First-principles data

| compound | space group | functional | formation energy [eV/atom] |
|---|---|---|---|
| orthorhombic Y3Ru | Pnma | DFT (r2SCAN) | -0.29 |
| tetragonal Zr2MoAl3 | P4/mmm | DFT (r2SCAN) | -0.30 |
| orthorhombic Ca2Cu2Sn3 | Cmcm | r2SCAN+rVV10 | -0.43 |
| orthorhombic KCuHfSe3 | Cmcm | DFT (r2SCAN) | -1.30 |
| trirutile LiNbWO6 | - | DFT (r2SCAN) | -2.58 |
| rhombohedral Mg2VB4 | R-3m | DFT (r2SCAN) | -0.39 |
| tetragonal InAlAs2 | P-4m2 | DFT (r2SCAN) | -0.49 |
| tetragonal Zr3Ge2O10 | I41/a | DFT (r2SCAN) | -2.98 |
| trigonal MnAu3Sn4 | P3m1 | DFT (r2SCAN) | -0.12 |
| AlTe | C2/m | r2SCAN+rVV10 | -0.43 |
| hexagonal PrPt4B | P6/mmm | DFT (r2SCAN) | -0.85 |
| orthorhombic CuV2O6 | Pbcn | DFT (r2SCAN) | -2.09 |
| tetragonal Sr32RhSn16 | I4mm | DFT (r2SCAN) | -0.69 |
| cubic Ba2TiSnO6 | Fm-3m | DFT (r2SCAN) | -2.94 |
| BaCo3O6 | Cmcm | r2SCAN+rVV10 | -1.77 |
| orthorhombic In(SeH)Se | Pna21 | r2SCANh | -0.44 |
| MnCo3Ga4 | Im-3m | OFR2 | -0.17 |
| monoclinic Cr2GeO5 | C2/c | DFT (r2SCAN) | -2.15 |
| Ti3N4H | Cm | DFT (r2SCAN) | -1.48 |
| trigonal LuSbBr3 | P-3 | vdW-DF3-opt2 | -1.44 |
| triclinic BeInAl2AsSe4 | P1 | DFT (r2SCAN) | -0.83 |
| Bi4Ti9O18 | P-1 | DFT (PBEsol) | -2.64 |
| monoclinic BaB2C5 | C2 | r2SCAN+rVV10 | -0.25 |
| monoclinic Mn2Ga3Se6 | C2/m | r2SCAN+rVV10 | -0.70 |
| (H3O)Ti2O3(HF)F3·2H2O | P-1 | DFT (r2SCAN) | -2.00 |
| Ba2Y2O5 | Ima2 | DFT (r2SCAN) | -3.35 |
| trigonal HgSi7(P2O7)8 | P-3 | DFT (r2SCAN) | -2.36 |
| Y2CuO4 | Cmce | r2SCAN+U+rVV10 | -3.05 |
| Y9Pd6H | R3 | DFT (r2SCAN) | -0.75 |
| cubic RePt7 | Fm-3m | DFT (r2SCAN) | 0.04 |
| monoclinic NiWTe4 | P21/m | r2SCAN+rVV10 | -0.12 |
| HfFe | Pm-3m | DFT (r2SCAN) | -0.13 |